With r²SCAN, we obtain for the 99Ru Mössbauer spectrum of GaRu$_{3}$Ti$_{4}$ (P4/mmm) an average Mössbauer isomer shift (IS) referenced to ruthenium metal of 0.04 mm/s.
With r²SCAN, we obtain for beta-N$_{2}$SZr$_{2}$ a B/G of 2.20, a longitudinal wave speed c$_{L}$ of 7.04 km/s, a speed of sound (transverse waves) of 3.74 km/s, an average elastic wave velocity v$_{m}$ of 4.18 km/s, a Debye temperature of 510 K and a minimum lattice thermal conductivity κ$_{min}$ of 1.4 W/(m·K).
Calculations on kesterite Cu$_{2}$GeTe$_{4}$Zn with HSE06 + spin-orbit coupling yield a minimum electron effective mass m*$_{e}$,min over all directions of 0.26 m₀, a maximum electron effective mass m*$_{e}$,max over all directions of 0.31 m₀, a density of states effective mass for electrons of 0.42 m₀, a 300 K effective density of conduction-band states N$_{C}$ of 6.9e+18 cm⁻³, a m$_{h}$* of 0.38 m₀ and a m$_{h}$* in the lightest direction of 0.37 m₀.
Calculations on SrGdCuTeSe₂ (Cmcm) with r2SCAN+rVV10 yield a hole effective mass along a of 0.25 m₀, a hole eff. mass (c direction) of 1.1 m₀ and a hole effective mass along b of 11 m₀.
Calculations on AuBiC$_{2}$Zr$_{4}$ (P$\bar{6}$m2) with r²SCAN yield a V/N of 17.9 Å³/atom.
Calculations on CeCo4B4-type DyRh₄B₄ with r²SCAN yield a reflectivity (450 nm) of 53 %, a reflectivity (550 nm) of 51 %, a reflectivity (633 nm) of 53 % and a reflectivity (650 nm) of 55 %.
Calculations on the 99Ru Mössbauer spectrum of CaF$_{5}$Ru (P2$_{1}$/c) with r²SCAN yield a Ru IS vs. Ru metal of -0.77 mm/s, a signed quadrupole coupling constant (QCC) of Ru of -1.45 mm/s, an EFG V$_{zz}$ (Ru) of -18.7 ×10²¹ V/m² and an EFG asymmetry (Ru) of 0.11.
Calculations on Ir$_{2}$Mg$_{8}$Sn (Immm) with r²SCAN yield a spectral width of the hyperbolic regime of 0.00 eV and an average imaginary part of the interband relative permittivity (800–2500 nm) of 46.
Calculations on MgO$_{20}$Ti$_{11}$ (Pm) with r2SCAN+U shifted to the HSE06 gap yield a n (λ = 589 nm, E at 52° to a) of 1.78, a b-axis refractive index at 589 nm of 1.98 and a refractive index at 32° from [001] at a wavelength of 589 nm of 2.18.
With r2SCAN shifted to the HSE06 gap + spin-orbit coupling, we obtain for BiI$_{6}$Sb (C2) a refractive index at 589 nm nearly normal to the ab plane of 3.32, a n (λ = 589 nm, E at 5° to a) of 3.75 and a b-axis refractive index at 589 nm of 3.75.
With r2SCAN+U shifted to the HSE06 gap, we obtain for F$_{6}$InVZn (C2) a refractive index extrapolated to infinite wavelength of 1.61, an electronic part of the relative permittivity (ε$_{el}$) of 2.60, an index of refraction at 589 nm of 1.64, a zero-frequency electronic birefringence Δn(0) of 0.031, a refractive-index anisotropy at 589 nm of 0.040 and a constringence of 26.
With r2SCAN+rVV10, we obtain for C$_{12}$H$_{19}$NO$_{4}$ (P2$_{1}$) a pressure coefficient of the band gap dE_g/dP of -75.0 meV/GPa, a calculated bandgap volume deformation potential α$_{V}$ of 1.22 eV, a calculated dE_g^dir/d ln V of 1.23 eV and a bulk modulus (K) of 16.3 GPa.
Calculations on Au$_{2}$Cr (C2/m) with r²SCAN yield a ΔH$_{f}$ of -0.10 eV atom⁻¹.
Calculations on AlLi$_{2}$Pd (F$\bar{4}$3m) with r²SCAN yield a 4d-projected electron count per Pd site in the occupied bands of 9.5, an E$_{F}$-referenced center of mass of the occupied Pd 4d partial DOS of -3.42 eV, a 3p-projected electron count per Al site in the occupied bands of 2.5 and an E$_{F}$-referenced center of mass of the occupied Al 3p partial DOS of -2.35 eV.
Calculations on Au$_{2}$CaP$_{2}$Sr (P$\bar{3}$m1) with r²SCAN yield a ΔH$_{f}$ of -1.03 eV atom⁻¹.
With r²SCAN, we obtain for TiTa2Nb6 (C2/m) an imaginary dielectric function ε$_{2}$ (interband only) at 3 eV of 18 and an imaginary dielectric function ε$_{2}$ (interband only) at 5 eV of 20.
With r²SCAN, we obtain for AlP$_{2}$Sc$_{6}$Se$_{3}$ (C2/m) a calculated bandgap of 0.00 eV.
Calculations on Au$_{2}$K$_{2}$Te$_{4}$Th (C2/m) with r2SCAN+rVV10 yield an electron effective mass m$_{e}$* at 2° from c of 0.34 m₀, an electron effective mass along b of 0.37 m₀ and an effective mass of electrons at an angle of 2° to the normal of the (100) plane of 1.1 m₀.
Calculations on copper(III) fluoride (C2/m) with r2SCAN+rVV10 yield an in-plane m$_{e}$* of 6.3 m₀, a density of states effective mass for electrons of 13 m₀, a 300 K effective density of conduction-band states N$_{C}$ of 1.2e+21 cm⁻³, a separation between the lowest conduction band and the next one of the same spin of 0.03 eV, a m$_{h}$* of 12 m₀ and an in-plane hole mass of 8.2 m₀.
With r2SCAN+rVV10, we obtain for CsGeKSSe$_{2}$ (C2/m) a V/N of 32.4 Å³/atom.
With r2SCAN+rVV10, we obtain for C$_{14}$H$_{4}$N$_{4}$F$_{6}$ (P$\bar{1}$) a shear modulus G of 5.5 GPa, a Young's modulus E of 14.7 GPa, a Poisson's ratio of 0.32, a calculated density of 1.93 g/cm³, a bulk modulus (K) of 13.5 GPa and a Ranganathan–Ostoja-Starzewski anisotropy index of 4.3.
With r2SCAN+U, we obtain for CrMo$_{2}$O$_{8}$Tl (Pnma) a valence-band separation E$_{v1}$ − E$_{v2}$ within the VBM spin channel of 0.00 eV.
Calculations on C14H13CuN2O6P (P-1) with r2SCAN+rVV10 yield a net spin moment of 0.00 μB/atom.
With r²SCAN, we obtain for Sn$_{2}$Sr$_{5}$ (C2/c) a 5s-projected electron count per Sn site in the occupied bands of 1.7, an E$_{F}$-referenced center of mass of the occupied Sn 5s partial DOS of -6.90 eV, a 5p-projected electron count per Sn site in the occupied bands of 4.4 and an E$_{F}$-referenced center of mass of the occupied Sn 5p partial DOS of -1.43 eV.